First-principles data

| Compound | Case | Method | Remark | Result |
|---|---|---|---|---|
| (0001) surface of β-Si3N4 covered with NH2 (6.0 nm⁻²) and NH (6.0 nm⁻²) | reaction N-Zr(NH2)2(NMe2)* + NH3 → N-Zr(NH2)3* + HNMe2 (co-reactant's ligand exchange; following N-H* + Zr(NMe2)4 → N-Zr(NMe2)3* + HNMe2 and then N-Zr(NMe2)3* + NH3 → N-Zr(NH2)(NMe2)2* + HNMe2 and then N-Zr(NH2)(NMe2)2* + NH3 → N-Zr(NH2)2(NMe2)* + HNMe2; the grafted Zr is bonded to one N, one NH and one NH2 of the surface), 1.50 nm² cell | transition-state theory on RPBE//r2SCAN+rVV10 | r2SCAN+rVV10 missed its lab check on barriers | log10 surface reaction rate constant (s⁻¹, from the adsorbed state, 300 °C) 3.7; log10 surface reaction rate constant (s⁻¹, from the adsorbed state, 400 °C) 5.0 |
| H/Si(100)-(2×1) with one H at each end of every dimer | reaction Si-H* + P(NMe2)3 → Si-P(NMe2)2* + HNMe2 (ligand exchange on a hydrogen-ended surface), 1.18 nm² cell | transition-state theory on r2SCAN+rVV10 | not checked against measurements | log10 surface reaction rate constant (s⁻¹, from the adsorbed state, 100 °C) -3.5; log10 surface reaction rate constant (s⁻¹, from the adsorbed state, 200 °C) 0.0; log10 surface reaction rate constant (s⁻¹, from the adsorbed state, 300 °C) 2.3; log10 surface reaction rate constant (s⁻¹, from the adsorbed state, 400 °C) 3.9 |
| otherwise H-saturated Ge(110) | reaction CH3* + H* → CH4(g) (recombinative desorption) at two top atoms that face each other across a trough (Ge-CH3 and Ge-H), 1.36 nm² cell | transition-state theory on rev-vdW-DF2//r2SCAN+rVV10 | r2SCAN+rVV10 missed its lab check on barriers; a state with two lone dangling bonds may have a lower, spin-polarized form | log10 of the rate coefficient in s⁻¹ for crossing the barrier from the path's starting point at 300 °C -3.0; log10 of the rate coefficient in s⁻¹ for crossing the barrier from the path's starting point at 400 °C -0.6; log10 of the rate coefficient in s⁻¹ for crossing the barrier from the path's starting point at 500 °C 1.2 |
| hydroxylated α-Al2O3(0001) surface (15.3 bridging OH nm⁻²) | reaction Cr(CO)6 → Cr(CO)5* + CO (neutral ligand's displacement), 1.37 nm² cell | transition-state theory on r2SCAN+rVV10 | not checked against measurements; the saddle may be that of another motion | log10 k_ads→TS (k in s⁻¹) at 300 °C -0.5; log10 k_ads→TS (k in s⁻¹) at 400 °C 1.6 |
| hydroxylated α-cristobalite SiO2(101) (4.9 OH/nm², single silanols) | etch step (*O)SiF3 + HBr(g) → *OH + SiBrF3(g) (HBr breaking the last Si-O back bond; once the site has reacted with 2 HF), 1.63 nm² cell | transition-state theory on HSE06-D3(BJ)//r2SCAN+rVV10 with a CCSD(T) cluster correction | r2SCAN+rVV10 missed its lab check on barriers; a higher saddle may lie on the way; the saddle covers only a later part of the step | log10 of the elementary-step rate constant in s⁻¹ from the adsorbed state at T = 25 °C -10.5 |
| a-HfO2 surface with an areal OH density of 6.7 × 10¹⁴ cm⁻² | reaction O-ZrCl3* + H2O → O-ZrCl2(OH)* + HCl (co-reactant's ligand exchange; following O-H* + ZrCl4 → O-ZrCl3* + HCl; the grafted Zr is bonded to one O and one OH of the surface), 1.19 nm² cell | transition-state theory on RPBE//r2SCAN+rVV10 | r2SCAN+rVV10 missed its lab check on barriers; a higher saddle may lie on the way; one patch of a glass that a learned potential made; the barrier may be largely the molecule's release from another site; the saddle may be that of another motion | log10 surface reaction rate constant (s⁻¹, from the adsorbed state, 400 °C) 9.7 |
| otherwise clean adatom-terminated Ge(111)(2×2) | reaction F* + H* → HF(g) (recombinative desorption) at an adatom and the nearest rest atom (Ge-F and Sn-H), 1.66 nm² cell | transition-state theory on RPBE//r2SCAN+rVV10 | r2SCAN+rVV10 missed its lab check on barriers | log10[k(300 °C)/s⁻¹] 3.8; log10[k(400 °C)/s⁻¹] 5.2; log10[k(500 °C)/s⁻¹] 6.2 |